crystal; symmetry; theory; result
Na3Li3MnI8; R-3m, No. 166; r²SCAN+U+rVV10; "computed least direct gap 3.62 eV; computed band gap with spin-orbit coupling 3.54 eV"
LaGd3S6; P21/m; r2SCAN meta-GGA; Curie Weiss temperature -9.1 K